## Q³ α-cristobalite SiO₂(101) surface (4.9 SiOH nm⁻²), band of the antisymmetric deformation of CH3 bonded to N (12 modes per cell) at the reacting site after the step Ge-O-H* + Hf(NMe2)4 → Ge-O-Hf(NMe2)3* + HNMe2 (earlier: GeCl4 binds at O-H and loses Cl as HCl, then H2O replaces the grafted group's Cl with OH, releasing HCl (three times)), 1.6 nm² cell
DFT (PBEsol) results
remark: not checked against measurements; the product may have lower forms
IR intensity per cell with the field normal to the surface: 22 km/mol

## clean Si(100)-p(2×2) with buckled dimers, band of the symmetric Si-C stretch of CH3 bonded to Si (one mode per cell) at the reacting site after the step SiMe3(NMe2) → SiMe3* + NMe2*, 1.2 nm² cell
r2SCAN+rVV10 results
remark: not checked against measurements; the product may have lower forms
IR intensity per cell with the field normal to the surface: 3.1 km/mol